Calculated properties

Within r2SCAN+D3(BJ)-ATM, monoclinic Cu2AgAl3S6 (space group C2, monoclinic) (remark: doubtful: it includes the strain energy of another functional's geometry) is found to have a ΔH_mix relative to CuAlS2 (P-4m2) and AgAlS2 (P-4m2) of 13.30 meV/atom.